Computed values

Formula, Symmetry, Theory, Result
monoclinic MnPb₄S₁₄Sb₆, P2₁/c, HSE, calculated band gap 1.79 eV
monoclinic CuMgO₈S₂, P2₁/c, r²SCAN+U, "electrons per atom (filled shells, Cu 3d) 9.2; band centre from the valence band top (filled shells, Cu 3d) -3.24 eV; electrons per atom (filled shells, S 3p) 1.2; band centre from the valence band top (filled shells, S 3p) -6.30 eV; electrons per atom (filled shells, O 2p) 5.0; band centre from the valence band top (filled shells, O 2p) -3.06 eV"
Ni2Si, Pnma, r²SCAN, absorption of a small sphere in water (400 to 700 nm) 19 μm²/μm³; absorption of a small sphere in water (700 to 1350 nm) 6.0 μm²/μm³
orthorhombic PtSi₂Zr, Cmcm, r²SCAN, unscreened plasma energy of free electrons 3.33 eV; least unscreened plasma energy over polarisations 2.85 eV; lowest plasmon 19.48 eV; sunlight absorbed by an opaque piece 43 %; daylight through a 10 nm film 23 %; width of hyperbolic range 0.00 eV